First-principles data

Formula	Space group	System	Functional	Remark	Nuclear quadrupole coupling constant of ⁴⁵Sc [MHz]
monoclinic HfO2	P21/c	N on O's site next to Sc on Hf's site, charge -1, spin 1/2, on the O site with 4 Hf at a mean 2.20 Å, about C1 symmetry, nucleus: Sc with 6 O at 2.02 to 2.24 Å and 1 N at 2.53 Å, part of the defect, 2.53 Å from the atom with the most spin	DD-PBE0 on HSE06 geometries	not checked against measurements; this charge is never the stable one	-12.1
hexagonal gallium nitride	-	nitrogen–scandium defect pair (N_i–Sc_Ga), charge +1, spin 1, about Cs symmetry, nucleus: Sc with 6 N at 2.03 to 2.64 Å, part of the defect, 2.12 Å from the atom with the most spin	r²SCAN on HSE06 geometries	not checked against measurements	-40.9